We ran DFT (r2SCAN) on Sb-site-doped InSb (F-43m) with 4.5×10²⁰ Te atoms per cm³ (3.12% of that sublattice) (neutral dopants in a periodic supercell, undoped r2SCAN+rVV10 lattice parameters) (remark: the same calculation in HSE06 missed its lab check) and found that its relative shift in the optical (conductivity) effective mass caused by the spin–orbit interaction (undoped host, rigid-band model, matched electron concentration) is -1 %.

We ran DFT (r2SCAN) on Ga-site-doped GaP (F-43m) with 7.7×10²⁰ Mg atoms per cm³ (3.12% of that sublattice) (periodically doped with neutral impurities, r2SCAN cell parameters from before doping) (remark: the same calculation in HSE06 missed its lab check) and found that its relative change in the optical effective mass due to spin-orbit coupling for the undoped host at the same hole density in the rigid-band approximation is 5 %.

We ran DFT (r2SCAN) on MgZnO<sub>2</sub> (Pmc2₁) with 3.12% Sb on the Zn site, 6.6×10²⁰ Sb atoms/cm³ (ordered alloy, periodic array of neutral dopants, at the undoped r2SCAN lattice, site symmetry m) (remark: the same calculation in HSE06 missed its lab check; another form is close in energy, and other methods may prefer it) and found that its relative shift in the optical (conductivity) effective mass caused by the spin–orbit interaction (undoped host, rigid-band model, matched electron concentration) is 0.0 %.

We ran DFT (r2SCAN) on Se_N-doped cubic BN (F-43m) at 3.12% N-site occupancy (2.7×10^21 cm^-3) (periodically doped with neutral impurities, r2SCAN cell parameters from before doping) (remark: the same calculation in HSE06 missed its lab check) and found that its relative shift in the optical (conductivity) effective mass caused by the spin–orbit interaction (undoped host, rigid-band model, matched electron concentration) is 0.0 %.